Calculated properties

When tetragonal La2Cr4Si3GeC2 (I4mm) is calculated with HSE06 hybrid DFT (remark: doubtful: it includes the strain energy of another functional's geometry), the ΔH_mix relative to LaCr2Si2C (P4/mmm) and LaCr2Ge2C (P4/mmm) is 2.472 meV atom⁻¹.